{"formula": "NiCoB₂", "sg": "Pmn2₁, no. 31", "xc": "PET-OMat-S (machine-learned potential)", "remark": "without LO-TO splitting", "top optical phonon [cm⁻¹]": 723}
{"formula": "HfCuCaO₄", "sg": "I4mm, no. 107", "xc": "SevenNet-l3i5 (machine-learned potential)", "remark": "without LO-TO splitting", "top optical phonon [cm⁻¹]": 674}